Within HSE, Sr$_2$ZnPAs in Cmc2$_1$, orthorhombic is found to have a calculated smallest direct gap of 1.232 eV.
Within PET-OMat-S (machine-learned potential), YFe2Ga2C in P4/mmm (-1.5% biaxial strain in the (001) plane) (remark: without LO-TO splitting) is found to have a highest zone-center phonon frequency of 575 cm⁻¹.
Within optB88-vdW, Li$_2$MgGeSe$_3$S in P1, triclinic is found to have a volume of 24.2 Å³ per atom.
Within r²SCAN, Ni2BiPO7 in Cm (on the lattice of Ni2VPO7) (remark: without LO-TO splitting) is found to have a highest zone-center phonon frequency of 1191 cm⁻¹.